## monoclinic Hf2S3 (space group C2/m), (010) facet, film 10.6 angstroms in thickness
HSE03 results
remark: doubtful: it includes the strain energy of another functional's geometry
surface energy: 0.71 J/m2

## tetragonal Fe2Nd2O3Se2 (space group I4/mmm), (100) facet, film 3.9 angstroms in thickness
PBEsol results
surface energy: 0.70 J/m2